Computed values

At the MACE-MPA-0+D3(BJ) (machine-learned potential) level, Vac_Al× in cubic AlAs (supercell size: 32 atoms, chemical potential limit: Al-rich) shows a ΔE_f of 3.5 eV.